Q: What does PBEsol give for Zr3NbCo8 [R3m]?
A: The formation energy is -0.32 eV/atom.

Task: estimate the PBEsol result for HfTiAsP [P-3m1].
Answer: lowest optical phonon at the zone centre (negative if imaginary) 103.4 cm⁻¹

Task: estimate the PBEsol result for the (110) surface of Ti3MoRu2 [P4/mmm] (8.7 Å film).
Answer: surface energy 2.74 J/m2

Task: estimate the N12 result for an As dopant on an In site (As_In) in AISe [R-3m] (1 in every 7 substituted) (remark: doubtful: it includes the strain energy of another functional's geometry).
Answer: substitution energy 0.69 eV

Q: What does SevenNet-l3i5 (machine-learned potential) give for a Bi dopant on a Ti site (Bi_Ti) in Ti3Cu3O [Fd-3m] (1 in every 12 substituted)?
A: The substitution energy is 2.23 eV.

Q: What does HISS give for a Hf dopant on a Sc site (Hf_Sc) in Sc2RhGa8 [Cmmm] (1 in every 6 substituted)?
A: The density of states within about 0.4 eV of the Fermi level is 0.250 states/eV per atom.

Q: What does optB86b-vdW+U+SOC give for RbCrSe2 [P-3m1]?
A: The electron effective mass is 0.42 m_e.

Q: What does MS1 give for Pt substituting for Ni in PdNi2Ge4 [R-3m] (1 in 8)?
A: The density of states within about 0.4 eV of the Fermi level is 0.345 states/eV per atom.

Task: estimate the PBEsol result for the (11-20) face of BeZn3S2Se2 [R3m] (7.6 Å thick layer).
Answer: electron affinity 3.46 eV

Task: estimate the r2SCAN+D3(BJ)-ATM result for Y substituting for Mo in 2H-MoSe2 [P63/mmc] (1 in 8).
Answer: substitution energy 0.34 eV

Q: What does WC give for a Pb dopant on an Y site (Pb_Y) (site 2 of 4) in Ba3Y4O9 [R3] (1 in every 8 substituted) (remark: doubtful: the moment doesn't fit the electron count, so bands are partly filled on this k-mesh)?
A: The net spin moment of the cell is 0.875 μB and the largest spin moment on one atom is 0.179 μB.

Q: What does vdW-DF3-opt2 give for a neutral vacancy on the Ca sublattice (V_Ca) in Ca2PdIn [P4/mmm] (32 atoms/cell)?
A: The density of states within about 0.4 eV of the Fermi level is 0.498 states/eV per atom.

Task: estimate the mBEEF result for a Ge dopant on a P site (Ge_P) (next to 1 Al, 2 Ga and 1 In) in InGa4Al3P8 [P-42m] (1 in every 16 substituted) (remark: doubtful: it includes the strain energy of another functional's geometry).
Answer: substitution energy 1.93 eV

Q: What does PBEsol give for the (11-20) face of Nb2CuCS2 [P3m1] (6.6 Å thick layer)?
A: The surface energy is 1.53 J/m2.

Q: What does rVV10 give for an ultrathin sheet of YSiTe3 [P-31m] (1-layer slab)?
A: The electron affinity is 4.78 eV.

Task: estimate the HSE06 result for HfZrCS [R3m] (remark: doubtful: it includes the strain energy of another functional's geometry).
Answer: formation energy -1.51 eV/atom

Task: estimate the MACE-MPA-0 (machine-learned potential) result for Zr2TaNb2Fe [C2/m].
Answer: transverse speed of sound in a polycrystal 2.306 km/s and elastic Debye temperature 291.0 K

Task: estimate the rev-vdW-DF2 result for a Sn dopant on an Al site (Sn_Al) in AuAl [P-31m] (1 in every 18 substituted) (remark: doubtful: it includes the strain energy of another functional's geometry).
Answer: substitution energy 1.30 eV

Q: What does PBEsol give for the (100) face of AgTl3Te2 [P21/c] (9.9 Å thick layer)?
A: The mean distance to the nearest neighbour is 2.960 Å, the distance between the film's outermost nuclei is 7.315 Å and the shortest distance between two atoms is 2.762 Å.

Task: estimate the revTPSS result for Ta2PdSe6 [C2/m].
Answer: density of states within about 0.4 eV of the Fermi level 0.189 states/eV per atom

Q: What does HSE06 give for the (100) surface of YAgSSe [P21] (12.5 Å film)?
A: The surface energy is 0.49 J/m2.

Q: What does HSE12s give for a W dopant on a Ni site (W_Ni) in CaF2-type nickel disilicide (1 in every 16 substituted) (remark: doubtful)?
A: The density of states within about 0.4 eV of the Fermi level is 0.230 states/eV per atom.

Task: estimate the r²SCAN result for a neutral Pd-on-As antisite (4-fold site) in Sr2Pd4PAs3 [P-4m2] (40-atom cell).
Answer: density of states within about 0.4 eV of the Fermi level 0.507 states/eV per atom

Q: What does PBEsol give for the (110) face of Co2GaGe [Fm-3m] (4.0 Å thick layer)?
A: The density of states within about 0.2 eV of the Fermi level is 1.169 states/eV per atom and the spin polarisation near the Fermi level is -23.68 %.

Task: estimate the PBEsol result for the (100) face of tripotassium orthovanadate [I-42m] (11.1 Å thick layer).
Answer: calculated smallest direct gap 3.224 eV

Task: estimate the HSE06 result for the (010) face of ZrSSe [Pnma] (3.8 Å thick layer).
Answer: mean distance to the nearest neighbour 2.433 Å, distance between the film's outermost nuclei 2.975 Å and shortest distance between two atoms 2.382 Å

Task: estimate the rVV10 result for a Ti dopant on a Ta site (Ti_Ta) (site 1 of 2) in 6R-tantalum(IV) selenide (1 in every 8 substituted) (remark: doubtful: the cells may differ in a second way, such as a distortion that only some of them made, so their differences needn't come from the stated change).
Answer: substitution energy -1.14 eV

Q: What does HSE06 give for a sheet of Ca2MnI6?
A: The ionization potential is 7.10 eV.

Q: What does PET-MAD-S 1.6 (machine-learned potential) give for the (010) face of Ta5Rh [Cmmm] (13.6 Å thick layer)?
A: The surface energy is 2.93 J/m2.

Q: What does r²SCAN give for a neutral vacancy on the H sublattice (V_H) in Cs4HClBr2 [P2/m] (32-atom supercell, elemental reference states)?
A: The formation energy is 0.65 eV.

Q: What does r²SCAN give for an Ag dopant on a Hg site (Ag_Hg) (site 1 of 3) in BeHg5Te6 [Cm] (1 in every 15 substituted)?
A: The lattice constant a is 7.813 Å, the lattice constant b is 13.56 Å, the lattice constant c is 7.838 Å, the mean distance from the doped site to its 4 nearest neighbours is 2.756 Å and the change in volume per atom is -0.867 %.

Q: What does PBE0@PBE give for the (111) face of vacancy-ordered double perovskite cesium hexachlorotellurate(IV) (12.0 Å thick layer)?
A: The electron affinity is 2.68 eV.